DFT results

BiCuOTe [P4/nmm, no. 129], uniaxial [001] strain of +3%, laterally clamped
functional: PBE
mean distance to the nearest neighbour: 2.535 Å
shortest distance from Bi to its first shell of neighbours: 2.381 Å
longest distance from Bi to its first shell of neighbours: 2.381 Å

TiO2 [P3_121, no. 152], +2% biaxial strain parallel to (0001), zero out-of-plane strain
functional: PBEsol
mean distance to the nearest neighbour: 1.825 Å
shortest distance from O to its first shell of neighbours: 1.825 Å
longest distance from O to its first shell of neighbours: 1.825 Å